First-principles data

Crystal  Symmetry  System  Method  Remark  Result  measured
AgGaSeTe  -  sheet  rSCAN  -  mean density of states in a window of roughly ±0.2 eV centred on E_F 0.918 states/eV per atom  -
Ni3Sn4  C2/m  (001) biaxial strain, ε = +1%  DFT (PBEsol)  -  mean density of states in a window of roughly ±0.2 eV centred on E_F 0.419 states/eV per atom; E(ε) − E(0) 1.976 meV atom⁻¹; mean biaxial stress (tension positive) 1.807 GPa  -
AgF3Hg2  P-3m1  -  DFT (PBE)  -  mean density of states in a window of roughly ±0.2 eV centred on E_F 0.263 states/eV per atom  -
P2Sn3  Pn-3m  -  DFT (LDA)  -  mean density of states in a window of roughly ±0.2 eV centred on E_F 0.349 states/eV per atom  -
MnFe2Co2  Fmmm  -3% biaxial strain in the (001) plane  DFT (r2SCAN)  -  mean density of states in a window of roughly ±0.2 eV centred on E_F 0.876 states/eV per atom; spin polarisation in the vicinity of the Fermi level -11.22 %; maximum local spin moment 2.585 μB  -
CoFe  Pm-3m  ε_[111] = -1%, uniaxial  DFT (PBEsol)  -  mean density of states in a window of roughly ±0.2 eV centred on E_F 0.755 states/eV per atom; spin polarisation in the vicinity of the Fermi level -65.20 %; maximum local spin moment 2.674 μB; E(ε) − E(0) 1.292 meV atom⁻¹; uniaxial stress σ (positive in tension) -3.737 GPa  unstrained CoFe (Pm-3m): ordered moment = 2.9 μB (for Fe, ordered alloy, neutron diffraction and magnetometer)
In2S2Te  I4/mmm  -  PBE+D3(BJ)  -  mean density of states in a window of roughly ±0.2 eV centred on E_F 0.798 states/eV per atom  -
La2Sc2SiSn  I4mm  -  RPBE+SOC  -  mean density of states in a window of roughly ±0.2 eV centred on E_F 1.339 states/eV per atom  -
CoOSZn  P3m1  +2.4% biaxial (0001) strain at constant perpendicular cell length  DFT (PBEsol)  -  mean density of states in a window of roughly ±0.2 eV centred on E_F 0.656 states/eV per atom; Fermi velocity averaged over the Fermi surface 1.222 10⁵ m/s; spin polarisation in the vicinity of the Fermi level -93.03 %; maximum local spin moment 2.455 μB; E(ε) − E(0) 9.678 meV atom⁻¹; mean biaxial stress (tension positive) 4.377 GPa  -
AgAuSb2  Cmmm  -  r2SCAN+D3(BJ)  -  mean density of states in a window of roughly ±0.2 eV centred on E_F 0.367 states/eV per atom; Fermi velocity averaged over the Fermi surface 12.83 10⁵ m/s  -
AgIn2  C2/m  -  DFT (LDA)  -  mean density of states in a window of roughly ±0.2 eV centred on E_F 0.362 states/eV per atom; Fermi velocity averaged over the Fermi surface 11.33 10⁵ m/s  -
AuCuSnBi  P3m1  -  DFT (PBE)  -  mean density of states in a window of roughly ±0.2 eV centred on E_F 0.451 states/eV per atom; intraband plasma frequency ω_p (isotropic average) 7.234 eV; ω_p (basal plane) 7.665 eV; Drude plasma frequency for light polarized along c 6.284 eV; mean ρ_0 × λ over crystal directions 10.23 10⁻¹⁶ Ω m²; ab-plane ρ × λ 9.252 10⁻¹⁶ Ω m²  -
Se2Ta  -  ultrathin sheet  PW91  -  mean density of states in a window of roughly ±0.2 eV centred on E_F 0.597 states/eV per atom  -
PW  P6_3/mmc  -  PW91  -  mean density of states in a window of roughly ±0.2 eV centred on E_F 0.393 states/eV per atom; Fermi velocity averaged over the Fermi surface 6.551 10⁵ m/s; energy relative to the WC-type phase 67.18 meV atom⁻¹  -
ZrMo3N4  P2/m  -  BLYP  -  mean density of states in a window of roughly ±0.2 eV centred on E_F 0.495 states/eV per atom  -
Sn  Pm-3m  -  DFT (LDA)  -  mean density of states in a window of roughly ±0.2 eV centred on E_F 0.555 states/eV per atom; Fermi velocity averaged over the Fermi surface 13.52 10⁵ m/s  -
Cr2NbSi6  C222  (001) biaxial strain, ε = +2%  TPSS  -  mean density of states in a window of roughly ±0.2 eV centred on E_F 0.429 states/eV per atom  -
C2Hf3N2Zr3  Pm  (010) biaxial strain, ε = +1.6%  DFT (LDA)  -  mean density of states in a window of roughly ±0.2 eV centred on E_F 0.612 states/eV per atom; E(ε) − E(0) 9.259 meV atom⁻¹; mean biaxial stress (tension positive) 6.474 GPa  -
Nb2O6Ti  P-3m1  -  rSCAN  -  mean density of states in a window of roughly ±0.2 eV centred on E_F 0.928 states/eV per atom; spin polarisation in the vicinity of the Fermi level 7.89 %; maximum local spin moment 0.680 μB  -
AlGaNP  Pmm2  -  WC  doubtful  mean density of states in a window of roughly ±0.2 eV centred on E_F 0.042 states/eV per atom  -
MoTa  Cmmm  (100) biaxial strain, ε = +1.5%  DFT (PBE)  -  mean density of states in a window of roughly ±0.2 eV centred on E_F 0.748 states/eV per atom; Fermi velocity averaged over the Fermi surface 6.356 10⁵ m/s; E(ε) − E(0) 8.985 meV atom⁻¹; mean biaxial stress (tension positive) 5.381 GPa  -
AlAs2Ti  P-4m2  -  DFT (PBE)  -  mean density of states in a window of roughly ±0.2 eV centred on E_F 0.787 states/eV per atom; Fermi velocity averaged over the Fermi surface 2.015 10⁵ m/s; spin polarisation in the vicinity of the Fermi level 82.72 %; maximum local spin moment 0.731 μB; intraband plasma frequency ω_p (isotropic average) 2.165 eV; ω_p (basal plane) 2.299 eV  -
Ag2AuSn  Pmm2  -  DFT (PBEsol)  -  mean density of states in a window of roughly ±0.2 eV centred on E_F 0.260 states/eV per atom  -
ordered Ge0.25Si0.75C  Cm  (001) biaxial strain, ε = +2%  DFT (PBEsol)  -  mean density of states in a window of roughly ±0.2 eV centred on E_F 0.155 states/eV per atom  -
K  Im-3m  -  r2SCAN+D4  -  mean density of states in a window of roughly ±0.2 eV centred on E_F 0.703 states/eV per atom; Fermi velocity averaged over the Fermi surface 8.893 10⁵ m/s; arithmetic mean of the Voigt and Reuss shear moduli 1.30 GPa; E_Hill 3.45 GPa; single-crystal elastic constant C11 3.88 GPa; single-crystal elastic constant C12 3.07 GPa  shear modulus = 1.3 GPa (bcc), Young's modulus = 3.53 GPa (bcc, 90 K), C11 = 3.7 GPa (cubic, single crystal, 295 K), C12 = 3.14 GPa (A2, single crystal, 298 K, adiabatic)
NbW5  Cmmm  P = 3 GPa  DFT (PBEsol)  -  mean density of states in a window of roughly ±0.2 eV centred on E_F 0.415 states/eV per atom  -
HfTaW4  F-43m  -  vdW-DF-C09  -  mean density of states in a window of roughly ±0.2 eV centred on E_F 0.462 states/eV per atom  -
CoCu2Pt2  R3m  -  WC  -  mean density of states in a window of roughly ±0.2 eV centred on E_F 0.777 states/eV per atom; spin polarisation in the vicinity of the Fermi level -54.40 %; maximum local spin moment 1.767 μB  -
AgMo  Cmmm  ε_[100] = -3%, uniaxial  AM05  -  mean density of states in a window of roughly ±0.2 eV centred on E_F 0.677 states/eV per atom; Fermi velocity averaged over the Fermi surface 5.677 10⁵ m/s; E(ε) − E(0) 1.949 meV atom⁻¹; uniaxial stress σ (positive in tension) -1.620 GPa  -
Co3Cu2  P3m1  -  AM05  -  mean density of states in a window of roughly ±0.2 eV centred on E_F 0.841 states/eV per atom; spin polarisation in the vicinity of the Fermi level -60.64 %; maximum local spin moment 1.731 μB  -
NaZn2  Fd-3m  P = 2.5 GPa  WC  doubtful  mean density of states in a window of roughly ±0.2 eV centred on E_F 0.301 states/eV per atom  -
Co2Fe5MnNi2  P4/mmm  -3% strain along [100], no Poisson relaxation  DFT (PBEsol)  -  mean density of states in a window of roughly ±0.2 eV centred on E_F 1.282 states/eV per atom; spin polarisation in the vicinity of the Fermi level -43.72 %; maximum local spin moment 2.619 μB; uniaxial stress σ (positive in tension) -6.826 GPa  -